amorphous HfO2 film surface with an areal OH density of 6.7/nm², reaction O-H* + Hf(NO3)4 → O-Hf(NO3)3* + HNO3 at a full inhibitor layer of bis(dimethylamino)dimethylsilane (bound by SiMe2(NMe2)2 + H* → SiC4H12N* + C2H7N; 1.7 per nm²), 1.19 nm² surface unit cell, gas-phase pressure of 10 Pa by transition-state theory on optB88-vdW//r²SCAN+rVV10 (remark: not checked against measurements; an unconfirmed saddle; one patch of a glass that a learned potential made; with estimated vibrations) → log10 of the rate constant of the reaction from the adsorbed state in s⁻¹ (250 °C) 12.8, log10 of the reverse rate constant in s⁻¹ (250 °C) 10.2, log10 of the reaction probability per collision (250 °C) 0.0
bare Cu(111), reaction Hf(NMe2)4 → Hf(NMe2)3* + NMe2* (Hf(NMe2)4 = tetrakis(dimethylamido)hafnium) at a full inhibitor layer of octylphosphonic acid (bound by OctPO3H2 → PC8H18O3* + ½ H2; 5.4 per nm²), less one molecule per cell,, 1.48 nm² cell, gas at 10 Pa by transition-state theory on optB88-vdW//r²SCAN+rVV10 (remark: not checked against measurements; a surface atom is drawn up, over an unknown barrier; from a constrained structure, not a true saddle; its electronic state is in doubt; the inhibitors move aside, over an unknown barrier; the reference layer relaxed to a lower form; with estimated vibrations) → log10 of the rate constant of the reaction from the adsorbed state in s⁻¹ (250 °C) -35.2
bare Ru(0001) surface, reaction [C6H17N2Si]* + Ru(acac)3 → acac* + [C6H17N2Si]Ru(acac)2* (Ru(acac)3 = tris(acetylacetonato)ruthenium) at a full inhibitor layer of bis(dimethylamino)dimethylsilane (bound by SiMe2(NMe2)2 → SiC6H17N2* + ½ H2; 1.9 per nm²), 1.57 nm² surface unit cell, gas-phase pressure of 10 Pa by transition-state theory on rev-vdW-DF2//r²SCAN+rVV10 (remark: not checked against measurements; from a constrained structure, not a true saddle; with estimated vibrations) → log10 of the rate constant of the reaction from the adsorbed state in s⁻¹ (250 °C) -22.7
methylated a-SiO2 representing SiOCH, with surface densities of 2.8 nm⁻² for Si-CH3 and 1.4 nm⁻² for OH, reaction OH* + Si(nBu)(OH)3 → C4H11O3Si* + H2O (Si(nBu)(OH)3 = butyltrihydroxysilane), 1.45 nm² surface unit cell, gas-phase pressure of 10 Pa by transition-state theory on optB88-vdW//r²SCAN+rVV10 (remark: r2SCAN+rVV10 missed its lab check on sticking probabilities; one patch of a glass that a learned potential made; the slab may have a lower form) → log10 of the rate constant of the reaction from the adsorbed state in s⁻¹ (250 °C) -2.4
bare W(110) surface, reaction [C4H9S]* + Hf(NEtMe)4 → NEtMe* + [C4H9S]Hf(NEtMe)3 (Hf(NEtMe)4 = tetrakis(ethylmethylamido)hafnium) at a full inhibitor layer of butanethiol (bound by BuSH → C4H9S* + ½ H2; 6.1 per nm²), 1.48 nm² surface unit cell, gas-phase pressure of 10 Pa by transition-state theory on rev-vdW-DF2//r²SCAN+rVV10 (remark: not checked against measurements; an inhibitor lifts off the surface, over an unknown barrier; from a constrained structure, not a true saddle; with estimated vibrations) → log10 of the rate constant of the reaction from the adsorbed state in s⁻¹ (250 °C) -83.0
amorphous Si3N4 with 4.3×10¹⁴ cm⁻² NH2 and 4.3×10¹⁴ cm⁻² NH, reaction N-H* + CCTBA → N-Co2(CO)6(C6H10·H)* (with further changes of bonds; CCTBA = dicobalt hexacarbonyl tert-butylacetylene), 1.16 nm² surface unit cell, gas-phase pressure of 10 Pa by transition-state theory on rev-vdW-DF2//r²SCAN+rVV10 (remark: this method missed its lab check on sticking probabilities; a higher saddle may lie on the way; a lower path may exist; a lower, reacted state exists; its edge-sharing tetrahedra may be unusually reactive; one patch of a glass that a learned potential made; the slab has a lower form; with estimated vibrations) → log10 of the rate constant of the reaction from the adsorbed state in s⁻¹ (250 °C) -6.5
bare TiN(100) surface, reaction Mo(CO)6 → Mo(CO)5* + CO* at a full inhibitor layer of butanethiol (bound by BuSH → C4H9S* + ½ H2; 5.6 per nm²), less one molecule per cell,, 1.78 nm² surface unit cell, gas-phase pressure of 10 Pa by transition-state theory on rev-vdW-DF2//r²SCAN+rVV10 (remark: not checked against measurements; a structure isn't fully relaxed; from a constrained structure, not a true saddle; the reference layer relaxed to a lower form; with estimated vibrations) → log10 of the rate constant of the reaction from the adsorbed state in s⁻¹ (250 °C) -16.3
monoclinic ZrO2(-111), hydroxylated (4.5 bridging OH per nm²), reaction O-[C3H9Si]* + MoO2Cl2 → O-MoO2Cl* + [C3H9Si]Cl at a full inhibitor layer of (dimethylamino)trimethylsilane (bound by SiMe3(NMe2) + H* → SiC3H9* + C2H7N; 3.0 per nm²), 1.33 nm² surface unit cell, gas-phase pressure of 10 Pa by transition-state theory on optB88-vdW//r²SCAN+rVV10 (remark: not checked against measurements; from a constrained structure, not a true saddle; the top may be a constrained point on the way into the layer; with estimated vibrations) → log10 of the rate constant of the reaction from the adsorbed state in s⁻¹ (400 °C) 3.0, log10 of the reaction probability per collision (400 °C) -11.7